Calculated properties

crystal  space group  functional  result
Sr2Ag2Ga  C2/m  DFT (r2SCAN)  V/N 27.6 Å^3/atom
Cs2NbTeS2  C2/m  r2SCAN+rVV10  Cs 5p PDOS per atom integrated over occupied states 6.0; occupied Cs 5p band center relative to the valence band maximum -8.79 eV; Nb 4d PDOS per atom integrated over occupied states 4.0; Te 5s PDOS per atom integrated over occupied states 1.8; occupied Te 5s band center relative to the valence band maximum -10.43 eV; Te 5p PDOS per atom integrated over occupied states 4.8
Pt5Cu2  C2/c, #15  DFT (r2SCAN)  average partial charge on platinum by Bader partitioning -0.17 e; average partial charge on copper by Bader partitioning 0.43 e
La2Pd3CuAl4  P-4m2, #115  DFT (r2SCAN)  ρ_calc 6.54 g/cm^3
La3Pd2CuAl3  P-62m, #189  DFT (r2SCAN)  reflectance (λ = 450 nm) 52 %; reflectance (λ = 550 nm) 58 %; reflectance (λ = 633 nm) 59 %; reflectance (λ = 650 nm) 59 %
Co2Pd3  R-3m, #166  DFT (r2SCAN)  resistivity–mean free path product along the worst axis 13.3 ×10⁻¹⁶ Ω m²; current spin polarization 22 %
TaV4W3  Pmmm, #47  DFT (r2SCAN)  unscreened plasma energy of the conduction electrons 6.67 eV; smallest principal value of unscreened ħω_p 5.90 eV; first (lowest) plasmon energy 16.27 eV; solar absorptance αs (opaque) 36 %; VLT (10 nm film) 18 %; spectral extent of optical hyperbolicity 0.00 eV
Hf2Ir3In2  R-3m  DFT (r2SCAN)  average interband ε₂ between 800 and 2500 nm 22
CsRbPuO3  C2/c, #15  r2SCAN+U  Pu 5f PDOS per atom integrated over occupied states 4.8; occupied Pu 5f band center relative to the valence band maximum -1.37 eV; O 2p PDOS per atom integrated over occupied states 4.9; occupied O 2p band center relative to the valence band maximum -2.40 eV
La2Pt4ZnSi3  P-4m2, #115  DFT (r2SCAN)  average partial charge on lanthanum by Bader partitioning 1.65 e; average partial charge on platinum by Bader partitioning -1.42 e; average partial charge on zinc by Bader partitioning 0.39 e; average partial charge on silicon by Bader partitioning 0.66 e
LaNi4Sn6  Fmm2, #42  DFT (r2SCAN)  ε″ (interband, 0.5 eV) 100; ε″ (interband, 0.75 eV) 62; ε″ (interband, 1 eV) 35; ε″ (interband, 1.25 eV) 24; ε″ (interband, 1.5 eV) 21; ε″ (interband, 2 eV) 21
BaAuAl2Sn  I4mm, #107  DFT (r2SCAN)  ε″ (interband, 0.5 eV) 69; ε″ (interband, 0.75 eV) 42; ε″ (interband, 1 eV) 20; ε″ (interband, 1.25 eV) 17; ε″ (interband, 1.5 eV) 16; ε″ (interband, 2 eV) 28
sulfoapatite Ba10(PO4)6S  -  DFT (r2SCAN)  Ba 5p PDOS per atom integrated over occupied states 5.9; occupied Ba 5p band center relative to the valence band maximum -11.39 eV; P 3p PDOS per atom integrated over occupied states 1.1; occupied P 3p band center relative to the valence band maximum -5.60 eV; O 2p PDOS per atom integrated over occupied states 5.2; occupied O 2p band center relative to the valence band maximum -3.35 eV
iron thioaluminate  I-42m, #121  hybrid DFT (HSE06)  theoretical bandgap energy 3.32 eV
BaAu2Al3  Cmcm  DFT (r2SCAN)  reflectance (λ = 450 nm) 59 %; reflectance (λ = 550 nm) 60 %; reflectance (λ = 633 nm) 61 %; reflectance (λ = 650 nm) 61 %
Cu3SeS  Ama2, #40  DFT (r2SCAN)  Vzz(Se) 10.2 ×10²¹ V/m²; (Vxx − Vyy)/Vzz at the Se site 0.68; Vzz(S) -4.93 ×10²¹ V/m²; (Vxx − Vyy)/Vzz at the S site 0.57; magnitude of e²qQ/h at the S site 8.28 MHz; highest pure quadrupole resonance frequency of sulfur 4.36 MHz